compound & symmetry & method & result \\
\hline
SnPbK2As2 & No. 156 & DFT (PBEsol) & elastic constant C$_{13}$ 15.22 GPa; elastic constant C$_{33}$ 34.31 GPa; elastic constant C$_{44}$ 14.66 GPa; Poisson's ratio from the Hill-averaged bulk and shear moduli 0.250; polycrystalline longitudinal sound velocity 3.074 km/s; S-wave velocity of the polycrystalline material 1.774 km/s \\
ZrHf$_2$SSe$_5$ & P3m1, no. 156 & rVV10 & elastic constant C$_{13}$ 11.52 GPa; elastic constant C$_{33}$ 43.38 GPa; elastic constant C$_{44}$ 10.93 GPa; Poisson's ratio from the Hill-averaged bulk and shear moduli 0.237 \\